DFT results

Crystal	Functional	Mo-O bond length in the first product (bond formed by the reaction) [angstrom]	Mayer bond order of the new Mo-O bond in the first product	Hirshfeld atomic charge of molybdenum in product 1 [e]	Length of the new hydrogen–chlorine bond in the second reaction product [angstrom]	Mayer's bond order for the new hydrogen-chlorine bond in the second-listed product
gas-phase reaction MoO₂Cl₂ + CH₃C(O)OH → MoO₂(CH₃C(O)O)Cl + HCl	ωB97X-D3(BJ)	2.13	1.01	0.93	1.28	0.99